Computed values

Calculations on Al3Ga2InSb6 (P31m) (-1.2% strain applied along the [0001] axis) with PBE (remark: doubtful: the gap is so narrow that the bands may be inverted) yield an electron effective mass of 0.04 electron masses. Calculations on ordered WS1.25Se0.75 (P3m1) (biaxially strained by -2% in the (0001) plane) with PBE+D3(BJ) yield an electron effective mass of 0.47 electron masses. With PBE, we obtain for rock salt MgS (Fm-3m) ((111) in-plane biaxial strain of +2.25%, no out-of-plane cell relaxation) an electron effective mass of 0.35 electron masses. Calculations on HfO4Sn (I41/a) (at p = 8 GPa) with PBEsol yield an electron effective mass of 0.39 electron masses.